freestanding (110)-oriented tetragonal ZrO2 (P42/nmc) thin film with a thickness of 4 cation layers, planes indexed in a 3.6 Å × 3.6 Å × 5.2 Å cell, no surface passivation, after symmetry-constrained in-plane cell relaxation, using pre-relaxation areas | one-shot HSE06 on r²SCAN+rVV10 orbitals and geometries (remark: not checked against measurements; keeps its phase only while its symmetry is held; the k-mesh can miss a band edge) | bulk-referenced electron affinity (average of the two surfaces): 3.19 eV
cluster of 6 Ta atoms on Cu(111), most favorable adsorption geometry found, cluster unreacted with the surface | DFT-PBEsol (remark: the same calculation in r2SCAN+rVV10 missed its lab check; a larger cell may hold a lower, longer shape) | energy per atom to break the cluster up completely into isolated adatoms on the surface: 2.53 eV | detachment energy of one atom to an isolated adatom: 3.18 eV | formation energy per atom with respect to bulk metal: 1.82 eV | mean adsorption energy per atom relative to free atoms (positive = exothermic): 7.11 eV | E_4 + E_2 − EN (adsorbed clusters, N the total number of atoms): 3.46 eV
gaseous InBr3(SMe2), name: tribromo(dimethyl sulfide)indium | binary-encounter-Bethe (BEB) theory on Hartree-Fock orbitals with an ωB97M-V threshold (remark: not checked against measurements) | electron-impact ionization rate constant (Maxwellian EEDF, Te = 2 eV): 7.5e-16 m³/s | electron-impact ionization rate constant (Maxwellian EEDF, Te = 3 eV): 6.1e-15 m³/s | electron-impact ionization rate constant (Maxwellian EEDF, Te = 5 eV): 3.8e-14 m³/s | electron-impact ionization rate constant (Maxwellian EEDF, Te = 10 eV): 1.9e-13 m³/s
the gas-phase dissociative electron attachment e⁻ + RuHF2 → RuHF + F⁻ | CCSD(T)//ωB97X-D3(BJ) (remark: not checked against measurements; a ground state's spin is unsure) | reaction threshold energy from thermochemistry at 0 K: 1.44 eV
baddeleyite-type HfO2, Ni substituting for Hf (NiHf), charge -1, spin 1/2, about C1 symmetry, nucleus: O with 1 Ni at 1.86 Å and 2 Hf at 2.05 to 2.06 Å, 1.86 Å from the atom with the most spin | DFT-HSE06 (remark: the ground state is unsure) | principal component of A(¹⁷O) with the smallest absolute value: 7.93 MHz | ¹⁷O principal hyperfine coupling constant (middle by magnitude): -15.2 MHz | ¹⁷O principal hyperfine coupling constant (largest in magnitude): -15.5 MHz | core-polarization contribution to the ¹⁷O isotropic hyperfine coupling constant: -8.21 MHz
cubic AlNi (Pm-3m, No. 221), suspended 0.91 nm diameter [100]-oriented nanowire, 16 atoms/cell, cell formula Al8Ni8 | PBEsol on rescaled r²SCAN geometries (remark: not checked against measurements) | energy per atom relative to the bulk crystal at 0 K: 0.725 eV atom⁻¹ | excess energy normalized by the nominal surface area at 0 K: 2.26 J m⁻²
the aqueous equilibrium [Ga(NO3)(H2O)5]²⁺ ⇌ [Ga(NO3)(OH)(H2O)4]⁺ + H⁺, ligand, in any protonation state: nitrate | ωB97M-V/SMD//B3LYP-D4 with no outer waters and a literature proton hydration energy (remark: this method missed its lab check; the method's mean absolute error on like measurements is 4.1 log units) | −log₁₀ Ka (T = 25 °C): -3.5 | ΔG°_rxn(25 °C): -20.1 kJ mol⁻¹
gas-phase reaction MoF6 + cyclo[CH2SiH2CH2SiH2] → Mo(CH2SiH2CH2SiH2F)F5, second reactant: a molecular model of a carbosilane ring of two Si; surface modeled: a low-k organosilicate | ωB97X-D3(BJ) | first reactant's reacting Mo–F bond length: 1.82 Å | Mo–F Mayer bond order in the first reactant (reacting bond): 0.97 | Hirshfeld charge of Mo in the first reactant: 1.15 e | length of the silicon–carbon bond that reacts in the second reactant: 1.89 Å | MBO of the reacting Si–C bond in reactant 2: 1.03 | Hirshfeld stockholder charge on the Si atom where the second reactant reacts: 0.34 e
aqueous conversion of [NbO(C6H5O2)(OH)2(H2O)] (distorted octahedral, singlet, ligand bound by 1 phenolic O and 1 phenolic OH, protonated at coordinated phenolic O) to [Nb(C6H4O2)(OH)3(H2O)] (octahedral, singlet, ligand bound by 2 phenolic O), balanced by liquid water; ligand, in any protonation state: catecholate | LC-ωPBE-D3(BJ)/SMD//B3LYP-D4 with no outer waters (remark: not checked against measurements) | standard Gibbs energy difference (products − reactants) at 25 °C: -5.6 kJ mol⁻¹
bare cubic TaN(100), distorted, Si atom (in H2ISi; bonded to 2 H and I, and to Ta of the surface) of reacted SiH2I2 (split into H2ISi (on Ta) and I (on Ta)), coverage 0.65 per nm² | r²SCAN on r²SCAN+rVV10 geometries (remark: the thin slab distorts; the surface is metastable, as it has a lower form; other products may be lower) | Bader charge on Si in the ground state: 1.38 e | Bader charge of Si with the core hole (hole charge included): 0.61 e | adsorbate Bader electron gain in the core-hole state (overstates charge transfer): 0.87
non-crystalline In–Ga–Zn oxide with [In]:[Ga]:[Zn] = 2:3:1, Zn atom (bonded to 5 O at 1.95 to 2.29 Å), melt-quench model no. 2, without defects | LAK on r²SCAN geometries (remark: such values missed their lab check; a learned potential made the glass) | QCC C_Q for Zn-67: -23.2 MHz
the reaction CH2NH* → CH2* + NH* on Pt(111) | RPBE//rev-vdW-DF2 | transition-state energy relative to the adsorbed reactant: 1.83 eV | ETS relative to the gas-phase reactant: 1.22 eV
the reaction SiH4* → SiH3* + H* on Si-terminated C54-TiSi2(111) precovered with 17.6 Ti per nm², 1.36 nm² cell | RPBE//rev-vdW-DF2 (remark: the program warned about an electronic state; the saddle is mainly another motion than the bond's breaking) | ETS relative to the gas-phase reactant: 0.01 eV
Ti(CH3C(CH3)O) adsorbed on Al-terminated γ-TiAl(110) | optB88-vdW//rev-vdW-DF2 (remark: the same calculation in rev-vdW-DF2 missed its lab check) | formation energy referenced to solid Ti and gas-phase CH4, H2O and H2: 1.01 eV
zinc-blende AlP (F-43m), Ga on Al's site, neutral, 1e20 defects/cm³ | PBEsol (partly with r²SCAN force constants) + T-matrix and Boltzmann transport (remark: the same calculation in r2SCAN missed its lab check) | mode-averaged phonon-defect scattering rate at ν = 1 THz: 0.12 ns⁻¹ | mode-averaged phonon-defect scattering rate at ν = 1.5 THz: 0.84 ns⁻¹ | mode-averaged phonon-defect scattering rate at ν = 2 THz: 4.5 ns⁻¹ | mode-averaged phonon-defect scattering rate at ν = 3 THz: 86 ns⁻¹ | mode-averaged phonon-defect scattering rate at ν = 4 THz: 46 ns⁻¹ | mode-averaged phonon-defect scattering rate at ν = 6 THz: 27 ns⁻¹
gas-phase dissociative ionization e⁻ + W(NtBu)2 → W(NtBu) + NtBu⁺ (rearranged) + 2 e⁻ | B2GP-PLYP-D3(BJ)//ωB97X-D3(BJ) (remark: not checked against measurements; spin-contaminated) | reaction threshold energy from thermochemistry at 0 K: 11.72 eV
alpha-quartz SiO2, Hf substituting for Si (HfSi), charge 0, atom: O with 2 Si at 1.62 to 1.63 Å, 3.4 Å from the defect | DFT-r2SCAN | ground-state Bader charge of O: -1.62 e | shift in the QTAIM atomic charge of O from its value in the defect-free crystal: 0.00 e
hexagonal Tl2Sr (P6_3/mmc, No. 194), r2SCAN-optimized geometry | r²SCAN+SOC | Fermi velocity averaged over the Fermi surface: 5.11 ×10⁵ m/s
aqueous reaction Si(NH2)3-NH2 + F⁻ (Si–N cleavage, SiN_x cluster model), 3 additional explicit water molecules, 1 M etchant, associative mechanism | ωB97M-V/C-PCM//B3LYP-D4 (remark: this method missed its lab check; the change with temperature is unreliable; ωB97M-V's Si-N barriers are far below those from measured etch rates) | log10 of the pseudo-first-order Eyring rate constant per bond in s⁻¹ at 80 °C and 1 mol/L etchant: -0.2
the gas-phase reaction AlCl2(iPr-amd) → AlCl2 + iPr-amd, iPr-amd: N,N'-diisopropylacetamidinato | a collision-limit estimate on r²SCAN-D4//PBE0-D3(BJ) (remark: not checked against measurements) | upper limit of log10 k∞ (k∞ in s⁻¹) at 200 °C: -34.9 | upper limit of log10 k∞ (k∞ in s⁻¹) at 300 °C: -25.2 | upper limit of log10 k∞ (k∞ in s⁻¹) at 400 °C: -18.4
α-Al2O3 (R-3c), Hf on Al's site, charge +1, no free-carrier scattering, 1e20 defects/cm³ | r²SCAN + T-matrix and Boltzmann transport (remark: this method missed its lab check on dopants that give free carriers; the defect's scattering is probably a little low) | mode-averaged phonon-defect scattering rate at ν = 2 THz: 4.9 ns⁻¹ | mode-averaged phonon-defect scattering rate at ν = 3 THz: 130 ns⁻¹ | mode-averaged phonon-defect scattering rate at ν = 4 THz: 430 ns⁻¹ | mode-averaged phonon-defect scattering rate at ν = 6 THz: 92 ns⁻¹ | mode-averaged phonon-defect scattering rate at ν = 8 THz: 100 ns⁻¹ | mode-averaged phonon-defect scattering rate at ν = 12 THz: 140 ns⁻¹
dimerized Si(100)-(2×1) surface saturated with one H atom per dimer atom, SiH3Cl adsorbed, slab cell with a surface area of 1.18 nm² | r²SCAN+rVV10 | Δμ per cell on adsorption (positive for positive end outward): -0.13 e Å | adsorption-energy ZPE correction: 0.03 eV | entropy of adsorption in the harmonic approximation at 250 °C and 1 bar: -135 J/(mol K)
reaction SiCl4(g) → SiCl3(g) + Cl(g) | r²SCAN-D4//ωB97X-D3(BJ) (remark: not checked against measurements) | BDE at 0 K: 4.53 eV
CoCp(CO)2 adsorbed on bare W(110), non-dissociative adsorption, θ = 0.88 nm⁻² | r²SCAN+rVV10 (remark: at best metastable, as a reacted form is lower in r2SCAN+rVV10) | E_def,surf: 0.52 eV | adsorbate deformation energy: 5.31 eV | ΔE_int of the deformed adsorbate and slab: -10.52 eV | non-local van der Waals contribution to the adsorption energy: -0.91 eV